First-principles data

initially bare Ru(0001), then modified (added O: 1.3 per nm²), recoil ejection of O from the surface, kick along the outward normal to the O atom, which has 3 O-Ru bonds to the surface and is outermost, 0.76 nm² cell at 0 K, one trajectory after a recoil of 6.549 eV | r2SCAN molecular dynamics | attractive force drawing O back to the surface after 6.28 fs 4.35 eV/Å | attractive force drawing O back to the surface after 14.01 fs 4.43 eV/Å | attractive force drawing O back to the surface after 25.23 fs 1.63 eV/Å | attractive force drawing O back to the surface after 38.55 fs 0.78 eV/Å | attractive force drawing O back to the surface after 59.55 fs 0.50 eV/Å
initially bare TiN(100), then modified (N replaced by O: 1.4 per nm²), recoil ejection of O from the surface, kick along the outward normal to the O atom, which has 5 O-Ti bonds to the surface and lies 0.14 Å below the highest atom, 0.71 nm² cell at 0 K, one trajectory after a recoil of 8.929 eV | r2SCAN molecular dynamics | attractive force drawing O back to the surface after 5.25 fs 1.72 eV/Å | attractive force drawing O back to the surface after 10.77 fs 2.87 eV/Å | attractive force drawing O back to the surface after 15.81 fs 3.53 eV/Å | attractive force drawing O back to the surface after 22.83 fs 3.57 eV/Å | attractive force drawing O back to the surface after 31.69 fs 2.27 eV/Å | attractive force drawing O back to the surface after 41.08 fs 1.42 eV/Å
RuO2(110) surface without adsorbates, recoil ejection of O from the surface, kick along the outward normal to the O atom, which has 2 O-Ru bonds to the surface and is outermost, 1.18 nm² cell at 0 K, one trajectory after a recoil of 6.021 eV | r2SCAN molecular dynamics | attractive force drawing O back to the surface after 6.6 fs 4.35 eV/Å | attractive force drawing O back to the surface after 14.87 fs 3.02 eV/Å | attractive force drawing O back to the surface after 26.24 fs 1.93 eV/Å | attractive force drawing O back to the surface after 39.36 fs 0.86 eV/Å | attractive force drawing O back to the surface after 60.36 fs 0.25 eV/Å
fluorinated α-Al2O3(0001), with 15.3 bridging F per nm², recoil ejection of O from the surface, kick 25° from the outward normal at a random open azimuth to the O atom, which has 4 O-Al bonds to the surface and lies 2.07 Å below the highest atom, 1.37 nm² cell at 0 K, one trajectory after a recoil of 20.51 eV | r2SCAN molecular dynamics | attractive force drawing O back to the surface after 4.08 fs 8.69 eV/Å | attractive force drawing O back to the surface after 8.01 fs 13.58 eV/Å | attractive force drawing O back to the surface after 14.11 fs 6.97 eV/Å | attractive force drawing O back to the surface after 23.73 fs 1.69 eV/Å | attractive force drawing O back to the surface after 37.56 fs 0.22 eV/Å | attractive force drawing O back to the surface after 51.92 fs 0.44 eV/Å
Si0.5Ge0.5(100)-(2×1) with one H on each dimer atom, then O added at 3.3 per nm², recoil ejection of O from the surface, kick along the outward normal to the O atom, which has 2 O-Si bonds to the surface and lies 1.36 Å below the highest atom, 1.22 nm² cell at 0 K, one trajectory after a recoil of 12.35 eV | r2SCAN molecular dynamics | attractive force drawing O back to the surface after 58.73 fs 0.55 eV/Å | attractive force drawing O back to the surface after 80.17 fs -0.06 eV/Å
Ir(111), with a quarter layer of O in fcc hollows (2×2), recoil ejection of O from the surface, kick along the outward normal to the O atom, which has 3 O-Ir bonds to the surface and is outermost, 1.02 nm² cell at 0 K, one trajectory after a recoil of 4.96 eV | r2SCAN molecular dynamics | attractive force drawing O back to the surface after 7.31 fs 4.27 eV/Å | attractive force drawing O back to the surface after 17.17 fs 2.89 eV/Å | attractive force drawing O back to the surface after 32.47 fs 0.87 eV/Å | attractive force drawing O back to the surface after 50.47 fs 0.40 eV/Å